{"formula": "La2PtCu", "sg": "Amm2", "xc": "r2SCAN", "reflectivity (450 nm) [%]": 38, "reflectivity (550 nm) [%]": 48, "reflectivity (633 nm) [%]": 49, "reflectivity (650 nm) [%]": 51}
{"formula": "SrMnGa2Ge", "sg": "P4/mmm", "xc": "r2SCAN", "unscreened Drude plasma frequency ħω_p [eV]": 3.09, "lowest principal unscreened plasma frequency [eV]": 2.77, "lowest-energy plasmon [eV]": 13.25, "percentage of solar radiation absorbed by an opaque slab [%]": 49, "fraction of daylight transmitted by a 10-nm-thick film [%]": 24, "width of the photon-energy range with hyperbolic dispersion [eV]": 0.00}
{"formula": "BaMn2Ti2O7", "sg": "Imm2", "xc": "r2SCAN+U", "electron effective mass along the a axis [m₀]": 1.1, "m_e*[010] [m₀]": 5.1, "electron effective mass along [001] [m₀]": 15}
{"formula": "C10H12ClN3O3S", "sg": "Cc", "xc": "r2SCAN+rVV10", "number of 2p electrons per nitrogen atom in filled states": 3.8, "centroid of the occupied N 2p PDOS (E_VBM = 0) [eV]": -5.39, "number of 3p electrons per sulfur atom in filled states": 1.6, "centroid of the occupied S 3p PDOS (E_VBM = 0) [eV]": -7.35, "number of 3p electrons per chlorine atom in filled states": 5.7, "centroid of the occupied Cl 3p PDOS (E_VBM = 0) [eV]": -0.62}
{"formula": "CaAuSi", "sg": "Imm2", "xc": "r2SCAN", "density of states at the Fermi level [per eV per atom]": 0.29}
{"formula": "Sc2PdZn3", "sg": "Fmmm", "xc": "r2SCAN", "ε_2^inter(0.5 eV)": 88, "ε_2^inter(0.75 eV)": 58, "ε_2^inter(1 eV)": 37, "ε_2^inter(1.25 eV)": 23, "ε_2^inter(1.5 eV)": 22, "ε_2^inter(2 eV)": 11}
{"formula": "CaCu5-type ThFe5", "xc": "r2SCAN", "nearest-neighbour spacing d(Fe–Fe) [angstrom]": 2.51, "nearest-neighbour bond length d(Th–Fe) [angstrom]": 2.94}
{"formula": "PbFe2PaO8", "sg": "I-4m2", "xc": "r2SCAN+U", "average partial charge on lead by Bader partitioning [e]": 2.20, "average partial charge on iron by Bader partitioning [e]": 1.86, "average partial charge on protactinium by Bader partitioning [e]": 3.07, "average partial charge on oxygen by Bader partitioning [e]": -1.12}
{"formula": "C18H16CuNa2O16", "sg": "P-1", "xc": "r2SCAN+rVV10", "bulk modulus [GPa]": 29}
{"formula": "NaAsO3NH3", "sg": "P6_3", "xc": "HSE06", "theoretical energy band gap [eV]": 5.92}
{"formula": "Li2BaGeTe4", "sg": "I-42m", "xc": "r2SCAN+rVV10", "mean Bader atomic volume of lithium [Å^3]": 4.4, "mean Bader atomic volume of barium [Å^3]": 28.8, "mean Bader atomic volume of germanium [Å^3]": 19.1, "mean Bader atomic volume of tellurium [Å^3]": 49.2}
{"formula": "Ba2ScO3Cl", "sg": "P4/nmm", "xc": "HSE06", "theoretical energy band gap [eV]": 4.95}
{"formula": "Ag3Au12In", "sg": "P-6m2", "xc": "r2SCAN", "electronic density of states N(E_F) with SO coupling [per eV per atom]": 0.30}
{"formula": "Ba2CaIn3Sn4", "sg": "P-4m2", "xc": "r2SCAN", "nearest-neighbour bond length d(In–Sn) [angstrom]": 2.92, "nearest-neighbour bond length d(Ca–Sn) [angstrom]": 3.14, "nearest-neighbour bond length d(Ba–In) [angstrom]": 3.81}
{"formula": "Rb2OsI2Br4", "sg": "Fmmm", "case": "189Os nuclear gamma resonance (NGR) spectrum", "xc": "r2SCAN+rVV10", "Os Mössbauer isomer shift with respect to the ¹⁸⁹Ir source [mm/s]": 1.02}
{"formula": "CrRhIr", "sg": "I4mm", "xc": "r2SCAN", "total magnetic moment per atom [Bohr magnetons per atom]": 0.00}
{"formula": "MnGa2PuO8", "sg": "Cmmm", "xc": "r2SCAN", "magnitude of m_s(Mn) with SOC [Bohr magnetons]": 2.46, "magnitude of m_s(Pu) with SOC [Bohr magnetons]": 2.01, "net spin moment with SOC [μB per formula unit]": 4.90}
{"formula": "BaSrAu3", "sg": "Cmcm", "xc": "r2SCAN", "plasma energy ħω_p [eV]": 3.39, "v_F,rms [×10⁵ m/s]": 5.50, "resistivity–mean free path product (ρλ) [×10⁻¹⁶ Ω m²]": 25.9, "ω_p,min [eV]": 3.00, "maximum plasma energy ħω_p [eV]": 3.85, "ρ_0λ along the best axis [×10⁻¹⁶ Ω m²]": 19.8}
{"formula": "Ba2AuZnN", "sg": "P2_1/m", "xc": "r2SCAN+rVV10", "theoretical E_gap with SO coupling [eV]": 0.00}
{"formula": "ordered K0.5Na0.5ScCl4", "sg": "P2/m", "xc": "r2SCAN+rVV10", "b-axis hole effective mass [m₀]": 3.2, "hole effective mass at 26° from the normal to the ab plane [m₀]": 7.1, "hole band mass in a direction inclined at 26° to [100] [m₀]": 22}
{"formula": "Rb3LaEr2Te6", "sg": "C2/m", "xc": "r2SCAN+rVV10", "a-axis hole effective mass [m₀]": 0.43, "b-axis hole effective mass [m₀]": 0.44, "out-of-plane hole effective mass (⊥ ab) [m₀]": 2.8}
{"formula": "La2Ni4ZnSb3", "sg": "P-4m2", "xc": "r2SCAN", "real permittivity ε′ at 633 nm": 2.7, "imaginary part of the dielectric constant at a wavelength of 633 nm": 13}
{"formula": "MnSn2F11", "sg": "C2", "xc": "r2SCAN+U", "electron band mass [m₀]": 1.70}
{"formula": "Sc2PtAl", "sg": "P4/mmm", "xc": "r2SCAN", "average partial charge on scandium by Bader partitioning [e]": 1.51, "average partial charge on platinum by Bader partitioning [e]": -2.05, "average partial charge on aluminum by Bader partitioning [e]": -0.98}